amorphous MoO3 with 4.1 OH/nm² (model of the native oxide on Mo), reaction O-H* + Ru(EtCp)(dmpd) → O-Ru(EtCp)* + Hdmpd (Ru(EtCp)(dmpd) = (2,4-dimethylpentadienyl)(ethylcyclopentadienyl)ruthenium), 1.46 nm² surface unit cell
functional: r²SCAN+rVV10
remark: this method missed its lab check on barriers; an electron probably moves on adsorption; from a constrained structure, not a true saddle; its electronic state is in doubt; one patch of a glass that a learned potential made; the adsorbed molecule is an ion
activation barrier relative to the adsorbed state: 1.21 eV

CoSi2(111) terminating in a Si-Co-Si sandwich layer, without adsorbates, reaction aniline → NHPh* + H* (by N-H scission), 1.10 nm² surface unit cell
functional: r²SCAN+rVV10
remark: this method missed its lab check on barriers
activation barrier relative to the adsorbed state: 0.99 eV
ETS relative to the separated reactants: -0.31 eV

a-Si3N4 with 4.3 NH2/nm² and 4.3 NH/nm², reaction N-H* + NiCp2 → N-Ni(C5H5)* + CpH (NiCp2 = bis(cyclopentadienyl)nickel), 1.16 nm² surface unit cell
functional: optB88-vdW//r²SCAN+rVV10
remark: r2SCAN+rVV10 missed its lab check on barriers; a lower path may exist; a spin crossing wasn't calculated; its edge-sharing tetrahedra may be unusually reactive; one patch of a glass that a learned potential made; the slab has a lower form
activation barrier relative to the adsorbed state: 1.15 eV
ETS relative to the separated reactants: 0.33 eV

clean TiN(100) surface, reaction PC4H10O3* → C4H8 + PH2O3* at a full inhibitor layer of butylphosphonic acid (bound by BuPO3H2 → PC4H10O3* + ½ H2; 5.6 per nm²), 1.78 nm² surface unit cell
functional: optB88-vdW//r²SCAN+rVV10
remark: r2SCAN+rVV10 missed its lab check on layers' densities and losses; other bonds change too; the saddle may be that of another motion
barrier height: 4.25 eV

amorphous InGaZnO4 with 6.9 OH/nm², reaction O-H* + HfCp(NMe2)3 → O-Hf(C5H5)(NMe2)2* + HNMe2 (HfCp(NMe2)3 = (cyclopentadienyl)tris(dimethylamido)hafnium), 1.16 nm² surface unit cell
functional: HSE06-D3(BJ)//r²SCAN+rVV10
remark: r2SCAN+rVV10 missed its lab check on barriers; a lower path may exist; one patch of a glass that a learned potential made; the slab has a lower form
activation barrier relative to the adsorbed state: 1.09 eV
ETS relative to the separated reactants: -1.38 eV

non-crystalline SiO2 (OH coverage 4.1 nm⁻²) carrying the adduct of O-H* + Ru(cymene)(chd) → O-Ru(cymene)(chd·H)*, reaction Ru(cymene)(chd·H)* + H2 → RuH(cymene)* + chd·H2, 1.45 nm² surface unit cell
functional: rev-vdW-DF2//r²SCAN+rVV10
remark: not checked against measurements; a higher saddle may lie on the way; a lower path may exist; a structure isn't fully relaxed; one patch of a glass that a learned potential made; the precursor's own reaction is doubtful; the slab has a lower form
activation barrier relative to the adsorbed state: 1.40 eV
ETS relative to the separated reactants: 1.26 eV

amorphous HfO2 with 6.7 OH/nm², reaction MoCp2H2 → MoH(C5H5)2* + H* (MoCp2H2 = bis(cyclopentadienyl)dihydridomolybdenum), 1.19 nm² surface unit cell
functional: ωB97M-V//r²SCAN+rVV10
remark: r2SCAN+rVV10 missed its lab check on barriers; from a constrained structure, not a true saddle; one patch of a glass that a learned potential made
activation barrier relative to the adsorbed state: 2.62 eV
ETS relative to the separated reactants: 1.09 eV

disordered RuO2 layer on Ru(0001), with 3.8 OH per nm² (a model of ruthenium's native oxide), reaction Mo(NtBu)2(NMe2)2 → Mo(NtBu)2(NMe2)* + NMe2* (Mo(NtBu)2(NMe2)2 = bis(tert-butylimido)bis(dimethylamido)molybdenum), 1.57 nm² cell
functional: optB88-vdW//r²SCAN+rVV10
remark: r2SCAN+rVV10 missed its lab check on barriers; includes a change of the surface's moments; its electronic state is in doubt; one patch of a glass that a learned potential made
activation barrier relative to the adsorbed state: 1.82 eV

Ge(100)-2×1:H, with a single H on every dimer atom, reaction MoOCl4 → MoOCl3* + Cl*, 1.28 nm² surface unit cell
functional: HSE06-D3(BJ)//r²SCAN+rVV10
remark: r2SCAN+rVV10 missed its lab check on barriers; an electron probably moves on adsorption; its electronic state is in doubt; the saddle may be that of another motion
activation barrier relative to the adsorbed state: 0.72 eV

wurtzite CoO(0001) with 5.7 bridging OH per nm² (a model of native cobalt oxide), reaction C4H9S* → C4H8 + SH* at a full inhibitor layer of butanethiol (bound by BuSH + OH* → C4H9S* + H2O; 5.7 per nm²), 1.40 nm² surface unit cell
functional: rev-vdW-DF2//r²SCAN+rVV10
remark: r2SCAN+rVV10 missed its lab check on layers' densities and losses; a lower path may exist; a structure isn't fully relaxed; this method nearly closes the oxide's gap
barrier height: 1.90 eV

clean (110) facet of W, reaction [C6H5FN]* + MoCl5 → Cl* + [C6H5FN]MoCl4* at a full inhibitor layer of FC6H4NH2 (bound by FC6H4NH2 → C6H5NF* + ½ H2; 2.7 per nm²), 1.48 nm² surface unit cell
functional: optB88-vdW//r²SCAN+rVV10
remark: not checked against measurements; from a constrained structure, not a true saddle; the adsorbed precursor is ionized, so this holds only at about one per cell
activation barrier relative to the adsorbed state: 1.08 eV

AlN(0001), with NH2 on three in four of the top Al atoms and NH3 on the rest, carrying the product of N-H* + MoO2(acac)2 → N-MoO(OH)(acac)2*, reaction MoO(OH)(acac)2* + H2 → MoHO(OH)(acac)* + Hacac, 1.00 nm² cell
functional: r²SCAN+rVV10
remark: not checked against measurements; an unconfirmed saddle; the adsorbed and transition states count from slightly different forms of the surface; the polar slab has an unscreened field; the precursor's own reaction is doubtful; the saddle covers only part of the step
activation barrier relative to the adsorbed state: 1.00 eV

bare Ru(10-10), reaction C5H14NSi* → CH2* + C4H12NSi* at a full inhibitor layer of (dimethylamino)trimethylsilane (bound by SiMe3(NMe2) → SiC5H14N* + ½ H2; 2.2 per nm²), 0.92 nm² cell
functional: rev-vdW-DF2//r²SCAN+rVV10
remark: r2SCAN+rVV10 missed its lab check on layers' densities and losses; its electronic state is in doubt; r2SCAN+rVV10's magnetism here may be an artefact
barrier height: 0.23 eV

Si(100)-2×1 fully covered by H–Si–Si–OH dimers with the same orientation along the row, reaction O-H* + Hf(MeCp)2Me(OMe) → O-Hf(MeCp)2(OMe)* + CH4 (Hf(MeCp)2Me(OMe) = methoxo(methyl)bis(methylcyclopentadienyl)hafnium), 1.18 nm² surface unit cell
functional: HSE06-D3(BJ)//r²SCAN+rVV10
remark: r2SCAN+rVV10 missed its lab check on barriers
activation barrier relative to the adsorbed state: 0.62 eV
ETS relative to the separated reactants: -0.49 eV

Cu2O(100) with a bridging OH density of 5.6 nm⁻², as a model of the native oxide on Cu, reaction O-H* + MoO2(acac)2 → O-MoO2(acac)* + Hacac (MoO2(acac)2 = bis(acetylacetonato)dioxomolybdenum), 1.43 nm² surface unit cell
functional: rev-vdW-DF2//r²SCAN+rVV10
remark: r2SCAN+rVV10 missed its lab check on barriers; a lower path may exist; crowded by its periodic images; the saddle covers only part of the step
activation barrier relative to the adsorbed state: 0.59 eV
ETS relative to the separated reactants: -0.56 eV

Co(0001), with a full layer of H in fcc hollows, reaction MoCl5 → MoCl4* + Cl*, 0.84 nm² cell
functional: r²SCAN+rVV10
remark: this method missed its lab check on barriers; a structure isn't fully relaxed; the adsorbed molecule has a nearly broken bond; the saddle may be that of another motion
activation barrier relative to the adsorbed state: 0.73 eV